- AlN₃ScY(112̄0) surface (space group P3m1), 4.8-Å-thick slab: GGA-PBE surface energy 2.30 J/m2
- AlB2-type molybdenum diboride(112̄0) surface, 7.6-Å-thick slab: PET-MAD-S 1.6 (machine-learned potential) surface energy 2.04 J/m2
- Bi2Sb2STe5 (space group Cm), (010) surface, 8.5 Å film: GGA-PBEsol surface energy 0.34 J/m2
- Mg2SnZnO4 (space group I4mm), (110) surface, 8.7 Å film: SevenNet-l3i5 (machine-learned potential) surface energy -0.06 J/m2
- ordered GeS₀.₇₅Se₁.₂₅(100) surface (space group C2), 5.1-Å-thick slab: MACE-MPA-0 (machine-learned potential) surface energy 0.31 J/m2
- ordered In₀.₅Ga₀.₅N(112̄0) surface (space group P3m1), 6.7-Å-thick slab: PBE+D4 (remark: doubtful: it includes the strain energy of another functional's geometry) surface energy 1.60 J/m2
- C₃MoSi₂(010) surface (space group Imm2), 9.6-Å-thick slab: SevenNet-l3i5 (machine-learned potential) surface energy 1.74 J/m2
- ordered Ga₀.₂Al₀.₈P(100) surface (space group I4̄), 17.4-Å-thick slab: PBEsol+D3(BJ) (remark: doubtful: it includes the strain energy of another functional's geometry) surface energy 1.80 J/m2
- Cd2AsCl (space group R3m), (11-20) surface, 8.8 Å film: GGA-PBE (remark: doubtful: it includes the strain energy of another functional's geometry) surface energy 0.10 J/m2
- CrMoSi₂(001) surface (space group P2₁), 4.7-Å-thick slab: GGA-PBEsol surface energy 2.44 J/m2
- fcc Fe (space group Fm-3m), (001) surface, 14.0 Å film: PET-OMat-S (machine-learned potential) (remark: not the ground state) surface energy 2.56 J/m2; vs measured: Fe (γ, Fm-3m): mean surface energy 2.15 J/m² (high temperature, printed temperature unit doubtful)
- orthorhombic magnesium silicon nitride(010) surface, 16.2-Å-thick slab: LDA (remark: doubtful: it includes the strain energy of another functional's geometry) surface energy 2.33 J/m2
- AsFe₂S₂Sb(010) surface (space group P1̄), 16.1-Å-thick slab: GGA-PBEsol (remark: doubtful) surface energy 1.25 J/m2
- C40 CrSi2 (space group P6222), (0001) surface, 10.5 Å film: LAK (remark: doubtful: it includes the strain energy of another functional's geometry) surface energy 1.92 J/m2
- O₄TiW(010) surface (space group Cmmm), 13.9-Å-thick slab: vdW-DF-C09 surface energy 1.22 J/m2
- ilmenite-type zinc metastannate(0001) surface, 4.8-Å-thick slab: GGA-PBE surface energy 0.33 J/m2